DFT results

Calculations on the band of the Hf-N stretch of NH2 bonded to Hf (mixed with the motion of the slab's own bonds; one mode per cell) at the reacting site after the step O-HfCl3* + NH3 → O-HfCl2(NH2)* + HCl (earlier: HfCl4 binds at O-H and loses Cl as HCl) on hydroxylated α-cristobalite SiO2(101) (single silanols, 4.9 OH/nm²) (computational cell 1.6 nm² in area) with r²SCAN+rVV10 (remark: the product may have lower forms; less sure, as it couples to atoms that were held) yield a contribution of the assigned motion to the band of 43 %. Calculations on the band of the rock of NH2 bonded to Si (2 modes per cell) at the reacting site before the step N-H* + SiMe2(NMe2)2 → N-SiMe2(NMe2)* + HNMe2 on (0001)-oriented β-Si3N4 with 6.0 NH2 and 6.0 NH surface species per nm² (computational cell 1.5 nm² in area) with r²SCAN+rVV10 (remark: less sure, as it couples to atoms that were held) yield a contribution of the assigned motion to the band of 80 %.